DFT results

* LiNiBi intermetallic (#189): r2SCAN calculated E_gap 0.00 eV
* Ru3Ga2Al2 intermetallic (#139): r2SCAN calculated E_gap 0.00 eV
* MgZn2In4Al3SnSbN12 (#1): G0W0 with spin-orbit coupling calculated E_gap 2.19 eV
* Pb4BiMg2Nb3O20 (#8): HSE06 calculated E_gap 1.07 eV